formula, space group, functional, result
MoCr4Al, F-43m, r2SCAN meta-GGA, plasma frequency 4.71 eV; Fermi velocity vF (rms) 4.44 ×10⁵ m/s; λ × ρ0 10.1 ×10⁻¹⁶ Ω m²
Y4PdS3, Cmmm, r2SCAN meta-GGA, plasma frequency 3.07 eV; Fermi velocity vF (rms) 4.35 ×10⁵ m/s; λ × ρ0 23.9 ×10⁻¹⁶ Ω m²; lowest free-carrier plasma energy 2.83 eV; largest principal value of ωp 3.48 eV; product of bulk resistivity and mean free path (ρ0λ) along the optimal axis 19.6 ×10⁻¹⁶ Ω m²
Sc5Zr, Cm, r2SCAN meta-GGA, plasma frequency 2.28 eV; Fermi velocity vF (rms) 2.35 ×10⁵ m/s; λ × ρ0 23.8 ×10⁻¹⁶ Ω m²; lowest free-carrier plasma energy 2.00 eV; largest principal value of ωp 2.65 eV; product of bulk resistivity and mean free path (ρ0λ) along the optimal axis 17.3 ×10⁻¹⁶ Ω m²
SrGa3Al, I4mm, r2SCAN meta-GGA, plasma frequency 4.56 eV; Fermi velocity vF (rms) 9.21 ×10⁵ m/s; λ × ρ0 23.3 ×10⁻¹⁶ Ω m²; lowest free-carrier plasma energy 2.78 eV; largest principal value of ωp 5.22 eV; product of bulk resistivity and mean free path (ρ0λ) along the optimal axis 18.3 ×10⁻¹⁶ Ω m²
Fe6PdPt5, Immm, r2SCAN meta-GGA, plasma frequency 6.08 eV; Fermi velocity vF (rms) 5.59 ×10⁵ m/s; λ × ρ0 9.28 ×10⁻¹⁶ Ω m²; lowest free-carrier plasma energy 5.86 eV; largest principal value of ωp 6.25 eV; product of bulk resistivity and mean free path (ρ0λ) along the optimal axis 8.35 ×10⁻¹⁶ Ω m²
Sc3BiSb2, Immm, r²SCAN+rVV10, plasma frequency 2.65 eV; Fermi velocity vF (rms) 6.82 ×10⁵ m/s; λ × ρ0 48.7 ×10⁻¹⁶ Ω m²; lowest free-carrier plasma energy 2.62 eV; largest principal value of ωp 2.68 eV; product of bulk resistivity and mean free path (ρ0λ) along the optimal axis 48.0 ×10⁻¹⁶ Ω m²
CuSnOS, P4/nmm, r²SCAN+rVV10, plasma frequency 3.22 eV; Fermi velocity vF (rms) 4.73 ×10⁵ m/s; λ × ρ0 23.9 ×10⁻¹⁶ Ω m²; lowest free-carrier plasma energy 0.68 eV; largest principal value of ωp 3.91 eV; product of bulk resistivity and mean free path (ρ0λ) along the optimal axis 16.4 ×10⁻¹⁶ Ω m²
Y8C3NSe3, R-3m, r2SCAN meta-GGA, plasma frequency 2.43 eV; Fermi velocity vF (rms) 4.55 ×10⁵ m/s; λ × ρ0 39.7 ×10⁻¹⁶ Ω m²; lowest free-carrier plasma energy 2.01 eV; largest principal value of ωp 2.62 eV; product of bulk resistivity and mean free path (ρ0λ) along the optimal axis 35.0 ×10⁻¹⁶ Ω m²
Sr3In4Ge2, C2/m, r2SCAN meta-GGA, plasma frequency 1.77 eV; Fermi velocity vF (rms) 4.18 ×10⁵ m/s; λ × ρ0 71.1 ×10⁻¹⁶ Ω m²; lowest free-carrier plasma energy 1.08 eV; largest principal value of ωp 2.10 eV; product of bulk resistivity and mean free path (ρ0λ) along the optimal axis 52.7 ×10⁻¹⁶ Ω m²
ScMgAgAu, F-43m, r2SCAN meta-GGA, plasma frequency 5.82 eV; Fermi velocity vF (rms) 6.78 ×10⁵ m/s; λ × ρ0 10.2 ×10⁻¹⁶ Ω m²
TmPd2Si2, I4/mmm, r2SCAN meta-GGA, plasma frequency 5.61 eV; Fermi velocity vF (rms) 6.96 ×10⁵ m/s; λ × ρ0 11.1 ×10⁻¹⁶ Ω m²; lowest free-carrier plasma energy 4.78 eV; largest principal value of ωp 6.98 eV; product of bulk resistivity and mean free path (ρ0λ) along the optimal axis 7.58 ×10⁻¹⁶ Ω m²
Ba2Pd6GaAl, R-3m, r2SCAN meta-GGA, plasma frequency 0.50 eV; Fermi velocity vF (rms) 1.95 ×10⁵ m/s; λ × ρ0 432 ×10⁻¹⁶ Ω m²; lowest free-carrier plasma energy 0.33 eV; largest principal value of ωp 0.57 eV; product of bulk resistivity and mean free path (ρ0λ) along the optimal axis 344 ×10⁻¹⁶ Ω m²
ScPd8Bi2, Immm, r2SCAN meta-GGA, plasma frequency 3.93 eV; Fermi velocity vF (rms) 5.58 ×10⁵ m/s; λ × ρ0 18.9 ×10⁻¹⁶ Ω m²; lowest free-carrier plasma energy 3.06 eV; largest principal value of ωp 4.78 eV; product of bulk resistivity and mean free path (ρ0λ) along the optimal axis 13.4 ×10⁻¹⁶ Ω m²
Ca2Pd4Ga3, Cmce, r2SCAN meta-GGA, plasma frequency 3.63 eV; Fermi velocity vF (rms) 4.87 ×10⁵ m/s; λ × ρ0 19.6 ×10⁻¹⁶ Ω m²; lowest free-carrier plasma energy 3.26 eV; largest principal value of ωp 3.86 eV; product of bulk resistivity and mean free path (ρ0λ) along the optimal axis 17.1 ×10⁻¹⁶ Ω m²
La5Ga2Ge, I4/mcm, r2SCAN meta-GGA, plasma frequency 1.76 eV; Fermi velocity vF (rms) 2.24 ×10⁵ m/s; λ × ρ0 38.2 ×10⁻¹⁶ Ω m²; lowest free-carrier plasma energy 1.67 eV; largest principal value of ωp 1.92 eV; product of bulk resistivity and mean free path (ρ0λ) along the optimal axis 33.1 ×10⁻¹⁶ Ω m²
Ca10Pt7Ge3, P63/mcm, r2SCAN meta-GGA, plasma frequency 1.17 eV; Fermi velocity vF (rms) 2.66 ×10⁵ m/s; λ × ρ0 103 ×10⁻¹⁶ Ω m²; lowest free-carrier plasma energy 1.04 eV; largest principal value of ωp 1.38 eV; product of bulk resistivity and mean free path (ρ0λ) along the optimal axis 75.5 ×10⁻¹⁶ Ω m²
Ca3Ni4Al7, C2/m, r2SCAN meta-GGA, plasma frequency 3.61 eV; Fermi velocity vF (rms) 4.49 ×10⁵ m/s; λ × ρ0 18.3 ×10⁻¹⁶ Ω m²; lowest free-carrier plasma energy 2.24 eV; largest principal value of ωp 4.68 eV; product of bulk resistivity and mean free path (ρ0λ) along the optimal axis 11.4 ×10⁻¹⁶ Ω m²
Ni2GaGe2, Pmmn, r2SCAN meta-GGA, plasma frequency 5.05 eV; Fermi velocity vF (rms) 6.78 ×10⁵ m/s; λ × ρ0 14.1 ×10⁻¹⁶ Ω m²; lowest free-carrier plasma energy 3.72 eV; largest principal value of ωp 5.60 eV; product of bulk resistivity and mean free path (ρ0λ) along the optimal axis 11.5 ×10⁻¹⁶ Ω m²
BaAg3In2, Cmcm, r2SCAN meta-GGA, plasma frequency 3.46 eV; Fermi velocity vF (rms) 4.80 ×10⁵ m/s; λ × ρ0 22.9 ×10⁻¹⁶ Ω m²; lowest free-carrier plasma energy 2.88 eV; largest principal value of ωp 4.14 eV; product of bulk resistivity and mean free path (ρ0λ) along the optimal axis 18.5 ×10⁻¹⁶ Ω m²
Y4SnSbN, Cmcm, r²SCAN+rVV10, plasma frequency 2.51 eV; Fermi velocity vF (rms) 3.70 ×10⁵ m/s; λ × ρ0 30.6 ×10⁻¹⁶ Ω m²; lowest free-carrier plasma energy 2.19 eV; largest principal value of ωp 2.67 eV; product of bulk resistivity and mean free path (ρ0λ) along the optimal axis 28.1 ×10⁻¹⁶ Ω m²
BaMgIrAl2, P4/mmm, r2SCAN meta-GGA, plasma frequency 2.62 eV; Fermi velocity vF (rms) 4.37 ×10⁵ m/s; λ × ρ0 33.2 ×10⁻¹⁶ Ω m²; lowest free-carrier plasma energy 2.47 eV; largest principal value of ωp 2.70 eV; product of bulk resistivity and mean free path (ρ0λ) along the optimal axis 31.2 ×10⁻¹⁶ Ω m²
LaCo2Si, P63/mmc, r2SCAN meta-GGA, plasma frequency 4.08 eV; Fermi velocity vF (rms) 3.88 ×10⁵ m/s; λ × ρ0 13.6 ×10⁻¹⁶ Ω m²; lowest free-carrier plasma energy 3.64 eV; largest principal value of ωp 4.29 eV; product of bulk resistivity and mean free path (ρ0λ) along the optimal axis 12.7 ×10⁻¹⁶ Ω m²
CaPdPt2, R-3m, r2SCAN meta-GGA, plasma frequency 3.66 eV; Fermi velocity vF (rms) 4.07 ×10⁵ m/s; λ × ρ0 16.9 ×10⁻¹⁶ Ω m²; lowest free-carrier plasma energy 1.90 eV; largest principal value of ωp 4.28 eV; product of bulk resistivity and mean free path (ρ0λ) along the optimal axis 12.6 ×10⁻¹⁶ Ω m²
Ag4AuGa4, I4/mmm, r2SCAN meta-GGA, plasma frequency 6.34 eV; Fermi velocity vF (rms) 9.40 ×10⁵ m/s; λ × ρ0 12.1 ×10⁻¹⁶ Ω m²; lowest free-carrier plasma energy 5.91 eV; largest principal value of ωp 7.12 eV; product of bulk resistivity and mean free path (ρ0λ) along the optimal axis 10.1 ×10⁻¹⁶ Ω m²
CaNi4Zn8, I4/mmm, r2SCAN meta-GGA, plasma frequency 5.50 eV; Fermi velocity vF (rms) 6.26 ×10⁵ m/s; λ × ρ0 10.6 ×10⁻¹⁶ Ω m²; lowest free-carrier plasma energy 4.18 eV; largest principal value of ωp 6.06 eV; product of bulk resistivity and mean free path (ρ0λ) along the optimal axis 8.88 ×10⁻¹⁶ Ω m²
GdAu, Pm-3m, r2SCAN meta-GGA, plasma frequency 4.96 eV; Fermi velocity vF (rms) 6.50 ×10⁵ m/s; λ × ρ0 13.7 ×10⁻¹⁶ Ω m²
Zr2TaGa2, P4/mbm, r2SCAN meta-GGA, plasma frequency 2.92 eV; Fermi velocity vF (rms) 3.02 ×10⁵ m/s; λ × ρ0 18.6 ×10⁻¹⁶ Ω m²; lowest free-carrier plasma energy 2.87 eV; largest principal value of ωp 3.01 eV; product of bulk resistivity and mean free path (ρ0λ) along the optimal axis 17.6 ×10⁻¹⁶ Ω m²
ThCo2Ge2, I4/mmm, r2SCAN meta-GGA, plasma frequency 4.37 eV; Fermi velocity vF (rms) 4.92 ×10⁵ m/s; λ × ρ0 13.4 ×10⁻¹⁶ Ω m²; lowest free-carrier plasma energy 3.89 eV; largest principal value of ωp 5.21 eV; product of bulk resistivity and mean free path (ρ0λ) along the optimal axis 10.0 ×10⁻¹⁶ Ω m²
La6Sn2C, Fm-3m, r2SCAN meta-GGA, plasma frequency 2.45 eV; Fermi velocity vF (rms) 3.22 ×10⁵ m/s; λ × ρ0 28.7 ×10⁻¹⁶ Ω m²
Ag12Ga3Sn, P4/mmm, r2SCAN meta-GGA, plasma frequency 7.20 eV; Fermi velocity vF (rms) 10.8 ×10⁵ m/s; λ × ρ0 10.7 ×10⁻¹⁶ Ω m²; lowest free-carrier plasma energy 6.97 eV; largest principal value of ωp 7.31 eV; product of bulk resistivity and mean free path (ρ0λ) along the optimal axis 10.4 ×10⁻¹⁶ Ω m²
La6Zn2C, P21/c, r2SCAN meta-GGA, plasma frequency 1.61 eV; Fermi velocity vF (rms) 1.98 ×10⁵ m/s; λ × ρ0 40.9 ×10⁻¹⁶ Ω m²; lowest free-carrier plasma energy 1.47 eV; largest principal value of ωp 1.78 eV; product of bulk resistivity and mean free path (ρ0λ) along the optimal axis 33.7 ×10⁻¹⁶ Ω m²
MgRhSb, F-43m, r2SCAN meta-GGA, plasma frequency 6.72 eV; Fermi velocity vF (rms) 7.87 ×10⁵ m/s; λ × ρ0 8.80 ×10⁻¹⁶ Ω m²